Calculated properties

Ta [#229], random substitution of tantalum by germanium, 6.0 per 100 lattice sites; DFT (PBEsol); typical dNN(Ge–Ge): 3.75 Å; typical shortest Ge–Ta distance for each Ge atom: 2.77 Å; typical dNN(Ta–Ta): 2.80 Å